r2SCAN0 predicts that Be3Lu4O9 [Pnn2, no. 34] has a formation energy from the elements of -3.41 eV atom⁻¹.
LDA gives As2Ti5Zr4 [Pbam, no. 55] a formation energy from the elements of -0.55 eV atom⁻¹.
r²SCAN gives BiInSe4Tl2 [R-3m, no. 166] a formation energy from the elements of -0.57 eV atom⁻¹.
r2SCAN+rVV10 gives Ba2AuP [P21/m] a formation energy from the elements of -1.04 eV atom⁻¹.
r²SCAN gives AgBe3AlO5 [R3m] a formation energy from the elements of -2.64 eV atom⁻¹.
vdW-DF3-opt2 gives BeLiN [P4/nmm, no. 129] a formation energy from the elements of -1.02 eV atom⁻¹.
r²SCAN predicts that Bi2InO6 [P4_2/mnm, no. 136] has a formation energy from the elements of -1.21 eV atom⁻¹.
LDA gives RhTe2 [P-3m1] a formation energy from the elements of -0.41 eV atom⁻¹.